Computed values

We ran r2SCAN on an O atom (neighbours In at 2.11 Å (which has 5 O), In at 2.17 Å (5 O), In at 2.28 Å (5 O), In at 2.33 Å (5 O); 2.75 Å from the defect) at an O vacancy (charge +1; the missing O was bonded to 4 In; nearest metals In at 2.0 Å, In at 2.2 Å, In at 2.3 Å, In at 3.0 Å and Ga at 3.2 Å) in indium gallium oxide (amorphous, 3 In per 1 Ga) (remark: a learned potential made the glass; it may ionize in a larger cell; this form is never the stable one in HSE06) and found that its net s spin on the atom (in its PAW sphere) is 0.008 electrons and its net p spin on the atom (in its PAW sphere) is 0.045 electrons.

We ran HSE06 on r2SCAN geometries on an In atom (neighbours O at 2.03, 2.16 and 2.25 Å; nearest metal Ga at 2.83 Å; 2.94 Å from the defect) with the most spin in its sphere at an O vacancy holding one H (charge 0; as H on metal; the missing O was bonded to 3 Ga; nearest metals Ga at 1.8 Å, Ga at 2.0 Å, Ga at 2.3 Å, In at 2.9 Å and Zn at 3.1 Å) in a-InGaZnO (In:Ga:Zn = 1:4:1) (remark: a learned potential made the glass; the structure isn't a minimum in HSE06; this form is never the stable one in HSE06) and found that its net s spin on the atom (in its PAW sphere) is 0.184 electrons, its net p spin on the atom (in its PAW sphere) is 0.079 electrons and its net d spin on the atom (in its PAW sphere) is 0.005 electrons.

We ran LAK on r2SCAN geometries on an O atom (neighbours Ga at 1.94 Å (which has 5 O), Ga at 1.97 Å (4 O), Ga at 2.13 Å (5 O), Zn at 2.28 Å (4 O); 1.9 Å from the defect) at an O vacancy (charge +1; the missing O was bonded to 1 Ga and 3 Zn; nearest metals Zn at 1.9 Å, Zn at 2.0 Å, Zn at 2.1 Å, Ga at 2.1 Å and Ga at 3.2 Å) in gallium zinc oxide (amorphous, 1 Ga per 1 Zn) (remark: a learned potential made the glass; this form is never the stable one in HSE06) and found that its net s spin on the atom (in its PAW sphere) is 0.009 electrons and its net p spin on the atom (in its PAW sphere) is 0.053 electrons.

When an H atom (neighbours Zn at 1.58 Å (which has 2 O), Ga at 1.85 Å (4 O); nearest O at 2.48 and 2.56 Å) at an O vacancy holding one H (charge 0; as H on metal; the missing O was bonded to 1 Ga and 3 Zn; nearest metals Ga at 1.7 Å, Zn at 2.1 Å, Zn at 2.1 Å, Zn at 2.5 Å and Ga at 3.2 Å) in gallium zinc oxide (amorphous, 1 Ga per 5 Zn) is calculated with r2SCAN (remark: a learned potential made the glass; this form is never the stable one in HSE06), the net s spin on the atom (in its PAW sphere) is 0.011 electrons.

When a Zn atom (neighbours O at 1.89, 1.96, 2.05 and 2.11 Å; H at 1.77 Å; nearest metal In at 3.01 Å; 1.77 Å from the defect) at an O vacancy holding two H (charge +1; as two H on metals; the missing O was bonded to 2 In and 1 Zn; nearest metals Zn at 1.8 Å, In at 2.1 Å, In at 2.2 Å, In at 3.2 Å and In at 3.4 Å) in indium zinc oxide (amorphous, 1 In per 1 Zn) is calculated with r2SCAN (remark: a learned potential made the glass; the structure isn't a minimum in HSE06; this form is never the stable one in HSE06), the net s spin on the atom (in its PAW sphere) is -0.009 electrons, the net p spin on the atom (in its PAW sphere) is -0.005 electrons and the net d spin on the atom (in its PAW sphere) is 0.086 electrons.

We ran r2SCAN on a Zn atom (neighbours O at 1.94, 1.99, 2.02 and 2.07 Å; nearest metal Ga at 3.00 Å; 3.81 Å from the defect) at interstitial H (charge 0; as H on metal; nearest metals Zn at 1.7 Å, Zn at 1.9 Å, Ga at 2.9 Å, Zn at 3.6 Å and Ga at 3.7 Å) in gallium zinc oxide (amorphous, 1 Ga per 2 Zn) (remark: a learned potential made the glass; the structure isn't a minimum in HSE06; this form is never the stable one in HSE06) and found that its net s spin on the atom (in its PAW sphere) is -0.001 electrons, its net p spin on the atom (in its PAW sphere) is 0.000 electrons and its net d spin on the atom (in its PAW sphere) is 0.004 electrons.

When a Zn atom (neighbours O at 2.07, 2.08, 2.10 and 2.15 Å; H at 1.65 Å; nearest metal Zn at 2.74 Å; 1.65 Å from the defect) at an O vacancy holding one H (charge 0; as H on metal; the missing O was bonded to 1 In and 3 Zn; nearest metals In at 1.6 Å, Zn at 2.2 Å, Zn at 2.3 Å, Zn at 3.0 Å and In at 3.2 Å) in amorphous InGaZnO4 is calculated with LAK on r2SCAN geometries (remark: a learned potential made the glass; it may ionize in a larger cell; this form is never the stable one in HSE06), the net s spin on the atom (in its PAW sphere) is 0.050 electrons, the net p spin on the atom (in its PAW sphere) is 0.034 electrons and the net d spin on the atom (in its PAW sphere) is 0.006 electrons.

We ran LAK on r2SCAN geometries on an In atom (neighbours O at 2.15, 2.16, 2.19, 2.22 and 2.25 Å; nearest metal Ga at 3.20 Å; 4.97 Å from the defect) at an O vacancy (charge +1; the missing O was bonded to 2 In and 1 Ga; nearest metals In at 1.9 Å, In at 2.0 Å, Ga at 2.3 Å, Ga at 3.6 Å and Ga at 3.6 Å) in indium gallium oxide (amorphous, 1 In per 1 Ga) (remark: a learned potential made the glass; this form is never the stable one in HSE06) and found that its net s spin on the atom (in its PAW sphere) is 0.003 electrons, its net p spin on the atom (in its PAW sphere) is 0.001 electrons and its net d spin on the atom (in its PAW sphere) is 0.000 electrons.

We ran HSE06 on r2SCAN geometries on an O atom (neighbours Ga at 1.83 Å (which has 4 O), Ga at 1.87 Å (4 O), Zn at 2.01 Å (4 O); H at 2.13 Å; 2.13 Å from the defect) at interstitial H (charge 0; as H on metal; nearest metals Zn at 1.9 Å, Ga at 1.9 Å, Ga at 2.2 Å, Ga at 2.9 Å and Zn at 2.9 Å) in amorphous Ga-Zn oxide (Ga:Zn = 5:1) (remark: a learned potential made the glass; this form is never the stable one in HSE06) and found that its net s spin on the atom (in its PAW sphere) is 0.006 electrons and its net p spin on the atom (in its PAW sphere) is 0.096 electrons.

When an In atom (neighbours O at 2.02, 2.12, 2.14 and 2.39 Å; nearest metal Zn at 2.93 Å; 1.66 Å from the defect) with the most spin in its sphere at an O vacancy (charge +1; the missing O was bonded to 2 In and 2 Zn; nearest metals In at 1.7 Å, In at 2.1 Å, Zn at 2.4 Å, Zn at 2.7 Å and Zn at 2.9 Å) in a-InGaZnO (In:Ga:Zn = 5:1:6) is calculated with r2SCAN (remark: a learned potential made the glass; it may ionize in a larger cell; this form is never the stable one in HSE06), the net s spin on the atom (in its PAW sphere) is 0.101 electrons, the net p spin on the atom (in its PAW sphere) is 0.072 electrons and the net d spin on the atom (in its PAW sphere) is 0.005 electrons.

We ran LAK on r2SCAN geometries on a Ga atom (neighbours O at 1.85, 1.88, 1.90, 2.00 and 2.25 Å; nearest metal Zn at 2.88 Å; 3.88 Å from the defect) at an O vacancy (charge +1; the missing O was bonded to 3 Ga; nearest metals Ga at 1.7 Å, Ga at 1.9 Å, Ga at 2.2 Å, Ga at 3.4 Å and Ga at 3.5 Å) in amorphous In-Ga-Zn oxide (In:Ga:Zn = 1:3:2) (remark: a learned potential made the glass; this form is never the stable one in HSE06) and found that its net s spin on the atom (in its PAW sphere) is 0.001 electrons, its net p spin on the atom (in its PAW sphere) is 0.001 electrons and its net d spin on the atom (in its PAW sphere) is 0.000 electrons.

We ran HSE06 on r2SCAN geometries on an O atom (neighbours Ga at 1.82 Å (which has 4 O), Ga at 1.85 Å (3 O), Zn at 1.97 Å (4 O); 3.39 Å from the defect) at an O vacancy (charge +1; the missing O was bonded to 2 Ga and 1 Zn; nearest metals Ga at 1.9 Å, Zn at 2.6 Å, Ga at 2.9 Å, Zn at 3.1 Å and Zn at 3.2 Å) in amorphous In-Ga-Zn oxide (In:Ga:Zn = 1:1:2) (remark: a learned potential made the glass; this form is never the stable one in HSE06) and found that its net s spin on the atom (in its PAW sphere) is 0.008 electrons and its net p spin on the atom (in its PAW sphere) is 0.054 electrons.

When a Zn atom (neighbours O at 1.95, 1.96, 1.97 and 2.01 Å; H at 1.77 Å; nearest metal Zn at 2.92 Å; 1.77 Å from the defect) at interstitial H (charge 0; as H on metal; nearest metals Zn at 1.8 Å, Zn at 2.0 Å, In at 2.4 Å, Zn at 2.6 Å and In at 3.0 Å) in a-InGaZnO (In:Ga:Zn = 1:1:4) is calculated with HSE06 on r2SCAN geometries (remark: a learned potential made the glass; the structure isn't a minimum in HSE06; this form is never the stable one in HSE06), the net s spin on the atom (in its PAW sphere) is -0.014 electrons, the net p spin on the atom (in its PAW sphere) is -0.010 electrons and the net d spin on the atom (in its PAW sphere) is 0.075 electrons.

When an O atom (neighbours Zn at 2.08 Å (which has 5 O), Zn at 2.09 Å (4 O), In at 2.12 Å (5 O), In at 2.12 Å (6 O); 2.42 Å from the defect) at interstitial H (charge 0; as H on metal; nearest metals Zn at 1.8 Å, Zn at 1.8 Å, Zn at 1.9 Å, Zn at 2.8 Å and In at 3.2 Å) in indium zinc oxide (amorphous, 1 In per 2 Zn) is calculated with LAK on r2SCAN geometries (remark: a learned potential made the glass; this form is never the stable one in HSE06), the net s spin on the atom (in its PAW sphere) is 0.004 electrons and the net p spin on the atom (in its PAW sphere) is 0.075 electrons.

We ran LAK on r2SCAN geometries on an In atom (neighbours O at 2.04, 2.08, 2.10, 2.11 and 2.25 Å; nearest metal Zn at 3.11 Å; 5.04 Å from the defect) at an O vacancy (charge +1; the missing O was bonded to 1 In, 1 Ga and 1 Zn; nearest metals Ga at 1.9 Å, Zn at 2.4 Å, In at 2.5 Å, Zn at 2.9 Å and In at 3.5 Å) in a-InGaZnO (In:Ga:Zn = 4:2:3) (remark: a learned potential made the glass; it may ionize in a larger cell; this form is never the stable one in HSE06) and found that its net s spin on the atom (in its PAW sphere) is 0.004 electrons, its net p spin on the atom (in its PAW sphere) is 0.002 electrons and its net d spin on the atom (in its PAW sphere) is 0.001 electrons.

When an O atom (neighbours In at 2.18 Å (which has 6 O), Zn at 2.18 Å (4 O), Zn at 2.20 Å (5 O), In at 2.31 Å (5 O), In at 2.34 Å (6 O); H at 2.30 Å; 2.3 Å from the defect) at interstitial H (charge 0; as H on metal; nearest metals Zn at 1.7 Å, Zn at 2.2 Å, Zn at 2.6 Å, In at 2.6 Å and Zn at 2.6 Å) in indium zinc oxide (amorphous, 1 In per 5 Zn) is calculated with HSE06 on r2SCAN geometries (remark: a learned potential made the glass; this form is never the stable one in HSE06), the net s spin on the atom (in its PAW sphere) is 0.007 electrons and the net p spin on the atom (in its PAW sphere) is 0.119 electrons.

When an In atom (neighbours O at 2.06, 2.09, 2.15, 2.15 and 2.20 Å; nearest metal Zn at 2.97 Å; 5.11 Å from the defect) at an O vacancy holding one H (charge 0; as H on metal; the missing O was bonded to 1 In, 2 Ga and 1 Zn; nearest metals Ga at 1.7 Å, Ga at 1.9 Å, Zn at 1.9 Å, In at 2.6 Å and Ga at 3.2 Å) in a-InGaZnO (In:Ga:Zn = 1:3:6) is calculated with r2SCAN (remark: a learned potential made the glass; this form is never the stable one in HSE06), the net s spin on the atom (in its PAW sphere) is 0.003 electrons, the net p spin on the atom (in its PAW sphere) is 0.002 electrons and the net d spin on the atom (in its PAW sphere) is 0.001 electrons.

We ran r2SCAN on an O atom (neighbours Ga at 1.89 Å (which has 3 O), Ga at 2.03 Å (5 O), In at 2.29 Å (6 O); 2.49 Å from the defect) at an O vacancy (charge +1; the missing O was bonded to 3 Ga; nearest metals Ga at 1.6 Å, Ga at 1.8 Å, Ga at 2.1 Å, Ga at 3.2 Å and Ga at 3.9 Å) in indium gallium oxide (amorphous, 1 In per 5 Ga) (remark: a learned potential made the glass; this form is never the stable one in HSE06) and found that its net s spin on the atom (in its PAW sphere) is 0.006 electrons and its net p spin on the atom (in its PAW sphere) is 0.074 electrons.

We ran LAK on r2SCAN geometries on a Ga atom (neighbours O at 1.89, 1.92 and 2.01 Å; nearest metal Ga at 2.89 Å; 1.85 Å from the defect) with the most spin in its sphere at an O vacancy (charge +1; the missing O was bonded to 2 Ga; nearest metals Ga at 1.9 Å, Ga at 2.9 Å, Ga at 3.1 Å, Ga at 3.4 Å and Ga at 3.5 Å) in Ga2O3 in the amorphous phase (remark: a learned potential made the glass; this form is never the stable one in HSE06) and found that its net s spin on the atom (in its PAW sphere) is 0.242 electrons, its net p spin on the atom (in its PAW sphere) is 0.131 electrons and its net d spin on the atom (in its PAW sphere) is -0.006 electrons.

When a Ga atom (neighbours O at 1.82, 1.83, 1.86 and 1.93 Å; nearest metal Ga at 3.03 Å; 4.93 Å from the defect) at an O vacancy (charge +1; the missing O was bonded to 2 Ga and 1 Zn; nearest metals Ga at 1.9 Å, Zn at 2.0 Å, Ga at 2.2 Å, Ga at 3.2 Å and Ga at 3.5 Å) in gallium zinc oxide (amorphous, 2 Ga per 1 Zn) is calculated with HSE06 on r2SCAN geometries (remark: a learned potential made the glass; this form is never the stable one in HSE06), the net s spin on the atom (in its PAW sphere) is 0.002 electrons, the net p spin on the atom (in its PAW sphere) is 0.002 electrons and the net d spin on the atom (in its PAW sphere) is 0.001 electrons.

When an In atom (neighbours O at 2.08, 2.08, 2.12, 2.15 and 2.33 Å; nearest metal Ga at 3.00 Å; 4.99 Å from the defect) at an O vacancy (charge +1; the missing O was bonded to 1 In and 2 Zn; nearest metals Zn at 1.5 Å, In at 2.0 Å, Zn at 2.6 Å, Zn at 3.3 Å and Zn at 3.4 Å) in a-InGaZnO (In:Ga:Zn = 2:1:3) is calculated with HSE06 on r2SCAN geometries (remark: a learned potential made the glass; it may ionize in a larger cell; this form is never the stable one in HSE06), the net s spin on the atom (in its PAW sphere) is 0.003 electrons, the net p spin on the atom (in its PAW sphere) is 0.001 electrons and the net d spin on the atom (in its PAW sphere) is 0.000 electrons.

When an In atom (neighbours O at 2.07, 2.10, 2.11, 2.12 and 2.20 Å; nearest metal Ga at 3.11 Å; 5.01 Å from the defect) at an O vacancy (charge +1; the missing O was bonded to 3 In; nearest metals In at 1.7 Å, In at 2.2 Å, In at 2.3 Å, Ga at 3.1 Å and Zn at 3.4 Å) in a-InGaZnO (In:Ga:Zn = 2:3:1) is calculated with r2SCAN (remark: a learned potential made the glass; this form is never the stable one in HSE06), the net s spin on the atom (in its PAW sphere) is 0.004 electrons, the net p spin on the atom (in its PAW sphere) is 0.003 electrons and the net d spin on the atom (in its PAW sphere) is 0.001 electrons.

We ran HSE06 on r2SCAN geometries on an O atom (neighbours Zn at 1.91 Å (which has 4 O), In at 2.10 Å (6 O), In at 2.10 Å (5 O); 7.5 Å from the defect) at an O vacancy holding two H (charge +1; as two H on metals; the missing O was bonded to 2 In and 2 Zn; nearest metals Zn at 2.1 Å, In at 2.3 Å, In at 2.5 Å, In at 3.0 Å and Zn at 3.3 Å) in indium zinc oxide (amorphous, 2 In per 1 Zn) (remark: a learned potential made the glass; the structure isn't a minimum in HSE06; this form is never the stable one in HSE06) and found that its net s spin on the atom (in its PAW sphere) is 0.001 electrons and its net p spin on the atom (in its PAW sphere) is 0.041 electrons.

We ran HSE06 on r2SCAN geometries on an O atom (neighbours Ga at 1.97 Å (which has 5 O), Ga at 2.07 Å (4 O), Zn at 2.14 Å (4 O), In at 2.14 Å (4 O); 2.35 Å from the defect) with the most spin in its sphere at an O vacancy (charge +1; the missing O was bonded to 1 In, 1 Ga and 1 Zn; nearest metals Ga at 1.7 Å, Zn at 1.9 Å, In at 2.1 Å, Zn at 3.3 Å and In at 3.4 Å) in a-InGaZnO (In:Ga:Zn = 2:1:2) (remark: a learned potential made the glass; this form is never the stable one in HSE06) and found that its net s spin on the atom (in its PAW sphere) is 0.012 electrons and its net p spin on the atom (in its PAW sphere) is 0.078 electrons.